Formula; Symmetry; Theory; Remark; Result
tetragonal VTiSi; P4/nmm, #129; LAK; -; density of electronic states g(E) within roughly 0.2 eV on either side of the Fermi level 0.527 states/eV per atom
Ga4Al4Se7S; P3m1; PET-MAD-S 1.6+D3(BJ) (machine-learned potential); -; "elastic constant C44 9.69 GPa; Poisson's ratio νH in the Hill approximation 0.255"
monoclinic Hf2Cu4Te5S; Cm, #8; MACE-MPA-0 (machine-learned potential); -; cell volume per atom 24.6 A^3/atom
tetragonal NiMg4STe4; I-4, #82; PET-OMat-S (machine-learned potential); without LO-TO splitting; highest-frequency Γ mode without LO–TO splitting 308 1/cm